a free-standing (100) film of 2 cation layers cut from rutile (P42/mnm) TiO2, bare; r2SCAN+rVV10 (remark: not checked against measurements; the film left that phase as it relaxed, and what it became depends on the search; these methods wrongly put other TiO2 phases below rutile); energy relative to bulk rutile (P42/mnm): 864.2 meV per cation